Task: estimate the HSE06 on r2SCAN geometries result for an O atom (bonded to 3 In and 1 Zn; 3.42 Å from the defect) at an O vacancy (charge 0; the missing O was bonded to 1 In, 1 Ga and 1 Zn; nearest metals Zn at 2.2 Å, In at 2.2 Å, Ga at 2.6 Å, Zn at 3.2 Å and Zn at 3.3 Å) in InGaZnO4 in a low-density amorphous state at 5.53 g/cm³ (remark: such values missed their lab check; a learned potential made the glass; it may ionize in a larger cell).
Answer: NQCC C_Q for ¹⁷O -1.96 MHz